Simulation summary

| crystal | case | functional | shortest bond length Ni-C [Å] | longest bond length Ni-C [Å] | shortest bond length Ni-Cu (to the surface) [Å] | longest bond length Ni-Cu (to the surface) [Å] | height above the adsorbate-free surface's top heavy atom [Å] |
|---|---|---|---|---|---|---|---|
| clean Cu(111) | Ni atom (bonded to 4 C, and to 3 Cu of the surface) of intact adsorbed Ni(CO)4, surface concentration Γ = 1.14 nm⁻² | r2SCAN+rVV10 | 1.77 | 1.95 | 2.52 | 2.54 | 2.1 |